Calculated properties

amorphous InGaZnO_x (In/Ga/Zn molar ratio 4/2/3), In atom (bonded to 4 O; to 5 O without the defect; 3.24 Å from the defect) at an O vacancy holding two H (charge +2; as one H on metal and a hydroxyl; the missing O was bonded to 1 In, 1 Ga and 2 Zn; nearest metals Ga at 1.8 Å, Zn at 2.1 Å, In at 2.5 Å, Zn at 2.9 Å and Zn at 3.5 Å)
functional: LAK on r²SCAN geometries
remark: such values missed their lab check, which had only other elements; a learned potential made the glass
C_Q(¹¹⁵In): 253 MHz

a-InGaZnO₄, In atom (bonded to 5 O; to 6 O without the defect; 2.19 Å from the defect) at an O vacancy (charge 0; the missing O was bonded to 2 In and 1 Zn; nearest metals Zn at 1.7 Å, In at 1.8 Å, In at 2.2 Å, Zn at 2.7 Å and Zn at 3.1 Å)
functional: HSE06 on r²SCAN geometries
remark: such values missed their lab check, which had only other elements; a learned potential made the glass
C_Q(¹¹⁵In): -228 MHz

amorphous InGaZnO_x (In/Ga/Zn molar ratio 2/2/1), In atom (bonded to 6 O at 2.12 to 2.33 Å), quenched, defect-free, sample ID 8
functional: LAK on r²SCAN geometries
remark: such values missed their lab check, which had only other elements; a learned potential made the glass; the sign means little, as η is near 1
C_Q(¹¹⁵In): 160 MHz

a-InGaO (In:Ga = 3:1), In atom (bonded to 5 O; 3.75 Å from the defect) at an O vacancy holding one H (charge -1; as H on metal; the missing O was bonded to 3 In and 1 Ga; nearest metals In at 2.0 Å, Ga at 2.1 Å, In at 2.5 Å, In at 3.3 Å and In at 3.6 Å)
functional: LAK on r²SCAN geometries
remark: such values missed their lab check, which had only other elements; a learned potential made the glass; it may ionize in a larger cell; metals trap two of the electrons, and in HSE06 such forms are almost never as stable as charge +1; includes a lasting rearrangement of the glass
C_Q(¹¹⁵In): 76 MHz

amorphous InGaZnO_x (In/Ga/Zn molar ratio 3/1/1), In atom (bonded to 5 O; 2.68 Å from the defect) at an O vacancy (charge +2; the missing O was bonded to 1 In and 3 Zn; nearest metals Zn at 2.2 Å, Zn at 2.6 Å, In at 2.7 Å, Zn at 2.7 Å and Zn at 3.3 Å)
functional: LAK on r²SCAN geometries
remark: such values missed their lab check, which had only other elements; a learned potential made the glass; the sign means little, as η is near 1
C_Q(¹¹⁵In): -296 MHz

a-In₂O₃, In atom (bonded to 5 O; 2.85 Å from the defect) at an O vacancy holding two H (charge +2; as one H on metal and a hydroxyl; the missing O was bonded to 4 In; nearest metals In at 2.0 Å, In at 2.1 Å, In at 2.7 Å, In at 2.8 Å and In at 3.8 Å)
functional: r2SCAN
remark: such values missed their lab check, which had only other elements; a learned potential made the glass
C_Q(¹¹⁵In): 277 MHz
electric field gradient asymmetry parameter: 0.69

amorphous In-Ga oxide (In:Ga = 1:5), In atom (bonded to 5 O; 3.04 Å from the defect) at an O vacancy holding one H (charge +1; as H on metal; the missing O was bonded to 3 Ga; nearest metals Ga at 1.9 Å, Ga at 2.1 Å, Ga at 2.3 Å, In at 3.0 Å and Ga at 3.4 Å)
functional: HSE06 on r²SCAN geometries
remark: such values missed their lab check, which had only other elements; a learned potential made the glass
C_Q(¹¹⁵In): -181 MHz

amorphous InGaZnO_x (In/Ga/Zn molar ratio 2/1/2), In atom (bonded to 5 O; 3.93 Å from the defect) at an O vacancy (charge +2; the missing O was bonded to 1 Ga and 3 Zn; nearest metals Ga at 1.8 Å, Zn at 2.0 Å, Zn at 2.2 Å, Zn at 2.7 Å and In at 3.6 Å)
functional: LAK on r²SCAN geometries
remark: such values missed their lab check, which had only other elements; a learned potential made the glass
C_Q(¹¹⁵In): 112 MHz